Computed values

MgPtAl5 (P4/mmm) | r²SCAN | DOS(EF) (with SOC) 0.31 per eV per atom | atomisation energy per atom including spin-orbit effects 3.92 eV atom⁻¹